Calculated properties

Task: estimate the r2SCAN+rVV10 result for Ca3ScAlSb4 (R3c).
Answer: mass density 4.32 g/cm3, ΔE vs. competing phases 59 meV atom⁻¹ and E$_{coh}$ 3.85 eV/atom

Task: estimate the r2SCAN+rVV10 result for BiS2 (C2/m).
Answer: mass density 6.30 g/cm3 and E$_{coh}$ 3.27 eV/atom

Experiment gives LiAlH4 (P21/c) a density of 917 kg/m³, or 0.917 g/cm³ (298 K) and a cohesive energy of 1472.7 kJ/mol (standard enthalpy of atomisation at 298 K).
Q: What does r2SCAN give for LiAlH$_{4}$ (Pnma, No. 62)?
A: The mass density is 1.11 g/cm3, the ΔE vs. competing phases is 56 meV atom⁻¹ and the E$_{coh}$ is 2.59 eV/atom.

Task: estimate the r2SCAN+U+rVV10 result for WMoO$_{2}$Cl$_{4}$ (C2/m, No. 12).
Answer: mass density 4.68 g/cm3 and ΔE vs. competing phases 74 meV atom⁻¹

Task: estimate the r2SCAN result for Ba2Fe2O5 (Cmcm).
Answer: mass density 4.63 g/cm3, ΔE vs. competing phases 72 meV atom⁻¹ and E$_{coh}$ 5.34 eV/atom

Q: What does r2SCAN+rVV10 give for Y$_{2}$Sc$_{2}$ZrP$_{3}$ (I4mm, No. 107)?
A: The mass density is 4.60 g/cm3, the ΔE vs. competing phases is 42 meV atom⁻¹, the E$_{coh}$ is 5.58 eV/atom and the total DOS at the Fermi energy is 0.49 per eV per atom.

Q: What does r2SCAN+U give for BaCo2GeO6 (P63/m) (no spin)?
A: The mass density is 5.40 g/cm3.

Task: estimate the r2SCAN result for Ti3CrCo4GeSi3 (Pm).
Answer: mass density 6.34 g/cm3, ΔE vs. competing phases 14 meV atom⁻¹, E$_{coh}$ 5.14 eV/atom and total DOS at the Fermi energy 0.41 per eV per atom

Q: What does r2SCAN give for LiAgGeO$_{2}$ (I-4, No. 82)?
A: The mass density is 4.84 g/cm3, the ΔE vs. competing phases is 274 meV atom⁻¹ and the E$_{coh}$ is 4.08 eV/atom.

Q: What does r2SCAN+U give for Ho$_{3}$CrO$_{6}$ (R-3, No. 148)?
A: The mass density is 8.09 g/cm3 and the ΔE vs. competing phases is 26 meV atom⁻¹.

Q: What does revTPSS give for CrB-type ScGa?
A: The mass density is 4.87 g/cm3 and the total DOS at the Fermi energy is 0.87 per eV per atom.

Task: estimate the r2SCAN result for Na$_{3}$SiB$_{3}$O$_{8}$ (P-4, No. 81).
Answer: mass density 2.99 g/cm3, ΔE vs. competing phases 87 meV atom⁻¹ and E$_{coh}$ 5.76 eV/atom

Q: What does r2SCAN give for ScMg$_{2}$Si$_{2}$ (P2$_{1}$/c, No. 14)?
A: The mass density is 2.51 g/cm3, the E$_{coh}$ is 3.71 eV/atom and the total DOS at the Fermi energy is 0.272 per eV per atom.

Q: What does r2SCAN give for SrTiInSi$_{2}$ (P4/nmm, No. 129)?
A: The mass density is 4.60 g/cm3, the ΔE vs. competing phases is 309 meV atom⁻¹, the E$_{coh}$ is 3.97 eV/atom and the total DOS at the Fermi energy is 0.23 per eV per atom.

Task: estimate the r2SCAN result for Mo4Ir5Ge (P21).
Answer: mass density 15.73 g/cm3, ΔE vs. competing phases 50 meV atom⁻¹, E$_{coh}$ 6.50 eV/atom and total DOS at the Fermi energy 0.58 per eV per atom

Task: estimate the r2SCAN result for NaAgFe$_{2}$S$_{4}$ (Pc, No. 7).
Answer: mass density 3.32 g/cm3 and E$_{coh}$ 3.66 eV/atom

Task: estimate the r2SCAN+U+rVV10 result for FeRhO$_{2}$(SO$_{4}$) (P2$_{1}$/c, No. 14).
Answer: mass density 4.97 g/cm3, ΔE vs. competing phases 50 meV atom⁻¹ and total DOS at the Fermi energy 0.13 per eV per atom

Task: estimate the r2SCAN result for MoMn$_{3}$Al$_{2}$Ge$_{2}$ (P-4m2, No. 115).
Answer: mass density 6.73 g/cm3, ΔE vs. competing phases 119 meV atom⁻¹, E$_{coh}$ 3.92 eV/atom and total DOS at the Fermi energy 0.41 per eV per atom

Q: What does r2SCAN give for Fe5ZnAl9 (I4)?
A: The mass density is 5.12 g/cm3, the ΔE vs. competing phases is 50 meV atom⁻¹, the E$_{coh}$ is 4.00 eV/atom and the total DOS at the Fermi energy is 0.38 per eV per atom.

Task: estimate the r2SCAN+rVV10 result for Pt$_{6}$InTe$_{10}$ (P6$_{3}$/mmc, No. 194) (no spin).
Answer: mass density 10.29 g/cm3, E$_{coh}$ 4.23 eV/atom and total DOS at the Fermi energy 0.354 per eV per atom

Task: estimate the r2SCAN result for Fe7Al (Im-3m).
Answer: mass density 7.28 g/cm3, ΔE vs. competing phases 6 meV atom⁻¹, E$_{coh}$ 4.63 eV/atom and total DOS at the Fermi energy 0.37 per eV per atom

Q: What does r2SCAN give for Mg$_{4}$In$_{2}$O$_{6}$(O$_{2}$) (P-1, No. 2)?
A: The mass density is 4.89 g/cm3, the ΔE vs. competing phases is 119 meV atom⁻¹ and the E$_{coh}$ is 4.70 eV/atom.

Q: What does r2SCAN+rVV10 give for Ru2P2Se (P-3m1)?
A: The mass density is 7.18 g/cm3, the ΔE vs. competing phases is 335 meV atom⁻¹, the E$_{coh}$ is 4.98 eV/atom and the total DOS at the Fermi energy is 0.32 per eV per atom.

Task: estimate the r2SCAN result for rock-salt LaSe (Fm-3m).
Answer: mass density 6.35 g/cm3, ΔE vs. competing phases -113 meV atom⁻¹ and total DOS at the Fermi energy 0.62 per eV per atom

Measurements on Mo3S4 (R-3) find a density of 5.2 g/cm³ (X-ray density from lattice parameters).
Q: What does r2SCAN+rVV10 give for Chevrel-phase Mo$_{3}$S$_{4}$?
A: The mass density is 5.20 g/cm3, the E$_{coh}$ is 5.11 eV/atom and the total DOS at the Fermi energy is 0.542 per eV per atom.

Q: What does r2SCAN give for GeMoO$_{4}$ (P2$_{1}$/c, No. 14)?
A: The mass density is 6.41 g/cm3, the ΔE vs. competing phases is 55 meV atom⁻¹ and the E$_{coh}$ is 5.39 eV/atom.

Q: What does r2SCAN+U give for SrFe$_{2}$SiO$_{5}$ (P-1, No. 2)?
A: The mass density is 4.53 g/cm3 and the ΔE vs. competing phases is 72 meV atom⁻¹.

Task: estimate the r2SCAN+U result for CuZnO$_{2}$ (Cmmm, No. 65).
Answer: mass density 6.92 g/cm3

Q: What does r2SCAN give for TiTa$_{2}$AgZnSn$_{2}$Ge (Pmm2, No. 25)?
A: The mass density is 10.26 g/cm3, the ΔE vs. competing phases is 297 meV atom⁻¹, the E$_{coh}$ is 4.38 eV/atom and the total DOS at the Fermi energy is 0.43 per eV per atom.

Q: What does r2SCAN give for Ta$_{3}$N$_{2}$ (P6$_{3}$/mcm, No. 193)?
A: The mass density is 15.38 g/cm3, the ΔE vs. competing phases is 239 meV atom⁻¹, the E$_{coh}$ is 7.61 eV/atom and the total DOS at the Fermi energy is 0.71 per eV per atom.

Task: estimate the r2SCAN result for Fe$_{2}$Rh$_{3}$Al$_{5}$ (P4/mmm, No. 123).
Answer: mass density 7.16 g/cm3, ΔE vs. competing phases 28 meV atom⁻¹, E$_{coh}$ 5.13 eV/atom and total DOS at the Fermi energy 0.43 per eV per atom

Task: estimate the r2SCAN result for Fe$_{3}$Rh$_{4}$ (R-3, No. 148).
Answer: mass density 10.13 g/cm3, ΔE vs. competing phases 35 meV atom⁻¹, E$_{coh}$ 5.28 eV/atom and total DOS at the Fermi energy 0.51 per eV per atom